Calculated properties

Calculations on orthorhombic rubidium gallium oxide (RbGaO<sub>2</sub>) (Pbca, orthorhombic) with r²SCAN+rVV10 yield a density of 4.85 g/cm³, an energy above competing phases of -74 meV/atom and a cohesive energy of 4.42 eV/atom.

With r²SCAN+rVV10, averaged at 300 K, we obtain for tetragonal Ba<sub>2</sub>SnO<sub>2</sub>S<sub>2</sub> (I4/mmm, tetragonal) a mean hole mass of 1.05 mₑ.